First-principles data

| crystal | case | method | remark | segregation energy per In atom from the film center, negative if favored [eV per In] |
|---|---|---|---|---|
| a free-standing (10-10) film of 6 cation layers cut from wurtzite (P63mc) ZnO | 2×1 cell, bare, doped with 1 In for Zn and 1 N for O per 34 Å² cell, dopants in the second cation layer | r2SCAN on r2SCAN+rVV10 geometries | the same calculation in r2SCAN+rVV10 missed its lab check | -0.115 |